crystal & method & result \\
\hline
KI(100) [Fm-3m]/ZnWO4(110) [P2/c] heterojunction, coincidence cell 2 & r2SCAN+rVV10 with HSE06 band edges & valence-band edge of KI above that of ZnWO4 1.52 eV; conduction-band edge of KI above that of ZnWO4 1.89 eV \\
P41212 SiO2(101) on I4/mcm TlInTe2(100) & r2SCAN+rVV10 & work of separation (WoS) 1.34 J/m2; minimum interfacial distance 2.34 Å; interface dipole 2.11 eV \\
CaGe on Si(111) & r2SCAN & interfacial energy σ 0.432 J/m2 \\
C2/m In2Si2O7(010) on P-421m BaSe3(100) & r2SCAN+rVV10 with HSE06 band edges & valence-band edge of In2Si2O7 above that of BaSe3 -2.96 eV; conduction-band edge of In2Si2O7 above that of BaSe3 -0.0342 eV \\